Q: What does DFT-PBEsol give for Na$_{3}$LuCl$_{6}$ (11$\bar{2}$0) (R$\bar{3}$) (14.0 Å thick film)?
A: The electron affinity is 2.51 eV.

Task: estimate the MVS result for half-Heusler VRuSb (110) (F$\bar{4}$3m) (10.6 Å thick film).
Answer: electron affinity 4.34 eV